BaCa4Pd2 (Ima2) was studied in r2SCAN, where its N(E_F) equals 0.66 per eV per atom.

Within r2SCAN, monoclinic Cr5S8 (C2/m, monoclinic) is found to have a C11 of 89.6 GPa, a C12 of 50.2 GPa, a C13 of 34.2 GPa, a C22 of 141 GPa, a C23 of 47.0 GPa and a C33 of 158 GPa.

monoclinic RbCr5Te8 (C2/m, monoclinic) was studied in HSE06, where its calculated single-spin-channel band gap equals 1.42 eV.

trigonal Rb3SrMn2F9 (P-3m1, trigonal) was studied in HSE06, where its magnitude of the largest Mn magnetic moment within atomic spheres equals 4.25 μB.

Within r2SCAN, tetragonal Hf(P2S6)2 (I41/a, tetragonal) is found to have a hole effective mass m_h* in the (001) plane of 11 m_0 and a m_h* along c of 0.72 m_0.

La4SiSe2S (P2/m) was studied in r2SCAN+rVV10, where its free-carrier plasma frequency equals 3.71 eV, its root-mean-square Fermi velocity equals 6.05 ×10⁵ m/s, its product of electrical resistivity ρ and carrier mean free path λ equals 22.6 ×10⁻¹⁶ Ω m², its smallest intraband plasma frequency equals 3.50 eV, its highest plasma frequency ω_p in any direction equals 3.95 eV and its product of resistivity and electron mean free path along the most favourable axis equals 20.6 ×10⁻¹⁶ Ω m².

Within r2SCAN, monoclinic U2Mo3Ge4 (P21/c, monoclinic) is found to have a mean Bader effective charge Q_B of U of 1.28 e, a mean Bader effective charge Q_B of Mo of 0.29 e and a mean Bader effective charge Q_B of Ge of -0.85 e.

Within r2SCAN, Ba2NbWN5 (Cmc21) is found to have a conduction-band effective mass of 1.20 m_0.

antiperovskite Sr3SnO (Pm-3m, cubic) was studied in r2SCAN+rVV10, where its average atomic basin volume of strontium from Bader analysis equals 20.3 Å³, its average atomic basin volume of tin from Bader analysis equals 56.9 Å³ and its average atomic basin volume of oxygen from Bader analysis equals 16.7 Å³.

Within r2SCAN+rVV10, Ba5Sb2P (C2/c) is found to have an average atomic basin volume of barium from Bader analysis of 35.2 Å³, an average atomic basin volume of antimony from Bader analysis of 60.0 Å³ and an average atomic basin volume of phosphorus from Bader analysis of 43.5 Å³.

cubic Ni6Ge2H (Fm-3m, cubic) was studied in r2SCAN, where its CIELAB lightness L* equals 84, its redness (a*) equals 2, its color parameter b* equals 9 and its colour coordinate C* (CIELAB) equals 9.

Within r2SCAN, orthorhombic Ca5Ir (Pnma, orthorhombic) is found to have a compression modulus of 25 GPa.

monoclinic TlCaVS4 (P21/m, monoclinic) was studied in r2SCAN+rVV10 shifted to the HSE06 gap, where its index of refraction at 589 nm approximately perpendicular to the bc-plane equals 2.84, its principal refractive index at 589 nm (axis inclined 7° to c) equals 2.87 and its index of refraction for b-polarized light (589 nm) equals 2.95.

Within r2SCAN, Ho5Ni2Bi (I4/mcm) is found to have an energy width ΔE of the hyperbolic window of 0.00 eV and a mean interband ε″ (800–2500 nm) of 36.

Within r2SCAN, rhombohedral LaCo2Cu (R3m, rhombohedral) is found to have a free-carrier plasma frequency of 2.38 eV, a root-mean-square Fermi velocity of 2.34 ×10⁵ m/s, a product of electrical resistivity ρ and carrier mean free path λ of 23.4 ×10⁻¹⁶ Ω m², a smallest intraband plasma frequency of 2.14 eV, a highest plasma frequency ω_p in any direction of 2.48 eV and a product of resistivity and electron mean free path along the most favourable axis of 21.0 ×10⁻¹⁶ Ω m².

Within r2SCAN, Mn2GaSe4 (Fd-3m) is found to have a volume-normalized absorption cross section of a small nanosphere in water (400–700 nm) of 9.2 μm²/μm³ and a volume-normalized absorption cross section of a small nanosphere in water (700–1350 nm) of 12 μm²/μm³.

Within HSE06, orthorhombic ordered Mg0.75Cd0.25O (Cmmm, orthorhombic) is found to have a calculated band-gap energy of 4.00 eV.

orthorhombic ordered W0.375Mo0.625 (Pmm2, orthorhombic) was studied in r2SCAN, where its imaginary part of the interband dielectric function at 0.5 eV equals 22, its imaginary part of the interband dielectric function at 0.75 eV equals 24, its imaginary part of the interband dielectric function at 1 eV equals 21, its imaginary part of the interband dielectric function at 1.25 eV equals 19, its imaginary part of the interband dielectric function at 1.5 eV equals 21 and its imaginary part of the interband dielectric function at 2 eV equals 29.

Within r2SCAN+U, rhombohedral Na3Ag3CoCl8 (R-3m, rhombohedral) is found to have an electron DOS mass m_de of 20 m_0, an effective DOS N_c (T = 300 K) of 2.2e+21 cm^-3, an energy of the next same-spin conduction band above the lowest conduction band of 0.61 eV, an effective mass of holes of 3.9 m_0, a density-of-states mass m_d* for holes of 7.9 m_0 and an effective density of states for holes at T = 300 K of 5.6e+20 cm^-3.

Within r2SCAN+rVV10, monoclinic AsN (C2/m, monoclinic) is found to have a compression modulus of 16 GPa.

Within r2SCAN, rhombohedral La3ScAl8 (R3m, rhombohedral) is found to have an ε_1 at 633 nm of -1.9 and an imaginary permittivity ε″ at 633 nm of 28.

Ca4PdCu3 (Pmm2) was studied in r2SCAN, where its ρλ along the worst axis equals 34.4 ×10⁻¹⁶ Ω m².

Within r2SCAN, Sc5Ir4Zn (P4/mmm) is found to have a ΔE_f of -1.00 eV atom⁻¹.

Within r2SCAN+rVV10, monoclinic CaYb(CN2)I2 (Cm, monoclinic) is found to have an electron mass in a direction 2° away from the perpendicular to the b–c plane of 0.40 m_0, an electron mass parallel to the b-axis of 1.4 m_0 and an electron effective mass at 2° from the c axis of 2.1 m_0.

Sr2IrP (Amm2) was studied in r2SCAN+rVV10, where its N(E_F) equals 0.28 per eV per atom.

tetragonal LaYSb (I4/mmm, tetragonal) was studied in r2SCAN+rVV10, where its ρλ along the worst axis equals 60.0 ×10⁻¹⁶ Ω m² and its transport spin polarization P_t equals 39 %.

orthorhombic Ca5TaN5 (Pbcm, orthorhombic) was studied in r2SCAN, where its principal component of the electric field gradient at the tantalum site equals -17.4 ×10²¹ V/m², its η of the EFG at Ta equals 0.17, its abs(C_Q) for Ta equals 1331 MHz and its position of the highest-frequency peak in the tantalum NQR spectrum equals 285 MHz.

Within r2SCAN, trigonal Mg10In6Ga (P-31m, trigonal) is found to have an average atomic basin volume of magnesium from Bader analysis of 8.3 Å³, an average atomic basin volume of indium from Bader analysis of 44.7 Å³ and an average atomic basin volume of gallium from Bader analysis of 37.3 Å³.

Within r2SCAN, the 99Ru Mössbauer spectrum of CaAg2RuF8 (P2/m) is found to have a δ_IS (Ru, rel. to Ru metal) of -0.39 mm/s, a nuclear quadrupole coupling constant of ruthenium of 1.28 mm/s, a principal component of the electric field gradient at the ruthenium site of 16.5 ×10²¹ V/m² and a η of the EFG at Ru of 0.20.

Within r2SCAN+rVV10, triclinic TlCuI2Br6 (P-1, triclinic) is found to have a Tl 6s electron count per atom (filled states) of 1.6, an occupied Tl 6s band centre relative to the VBM of -4.86 eV, a Tl 6p electron count per atom (filled states) of 1.2, a Cu 3d electron count per atom (filled states) of 9.5, an occupied Cu 3d band centre relative to the VBM of -2.56 eV and an I 5p electron count per atom (filled states) of 4.7.

Within r2SCAN+rVV10, rhombohedral Ba2BN2Br (R-3m, rhombohedral) is found to have a Br 4p electron count per atom (filled states) of 5.7 and an occupied Br 4p band centre relative to the VBM of -3.26 eV.

Within r2SCAN, orthorhombic MoSi (Pnma, orthorhombic) is found to have an ε_1 at 633 nm of 4.6 and an imaginary permittivity ε″ at 633 nm of 24.